Simulation summary

threefold-coordinated Si with two C and one N neighbours and an unpaired dangling bond, near the nitrided SiO2/4H-SiC(11-20) interface, 0.6 Å into the 4H-SiC from interface 2, total charge 0, reaction: Si• + H2O → Si-OH + H / LC-ωPBE + transition-state theory with a kT/h prefactor (remark: one path at one site in one model; the bonds that change differ from those named; an end point may not be fully relaxed; not checked against measurements) / log10 k_−1 (k_−1 in s⁻¹, reverse step, ZPE-corrected) at 125 °C -0.5 / log10 k_−1 (k_−1 in s⁻¹, reverse step, ZPE-corrected) at 400 °C 5.2
normal Si-Si bond near the interface between Si(001) and SiO2, 0.2 Å into the amorphous SiO2 from interface 2, total charge 0, reaction: Si-Si + HCl → Si-Cl + H-Si / HSE06 + transition-state theory with a kT/h prefactor (remark: one path at one site in one model; an end point may not be fully relaxed; more than one step, with one saddle converged; the path dips below its end; not checked against measurements) / log10 k_−1 (k_−1 in s⁻¹, reverse step, ZPE-corrected) at 125 °C 3.0 / log10 k_−1 (k_−1 in s⁻¹, reverse step, ZPE-corrected) at 400 °C 7.3
Si dangling bond with two Si and one O back bonds near the interface of Si(001) with a HfO2/SiO2 stack, 0.5 Å into the Si from interface 4, the lower (001) face of Si against SiO2, total charge 0, reaction: Si-H + H′2 → Si-H′ + HH′ / RPBE + transition-state theory with a kT/h prefactor (remark: one path at one site in one model; the same calculation in HSE06 missed its lab check) / log10 k_−1 (k_−1 in s⁻¹, reverse step, ZPE-corrected) at 125 °C -15.3 / log10 k_−1 (k_−1 in s⁻¹, reverse step, ZPE-corrected) at 400 °C -3.6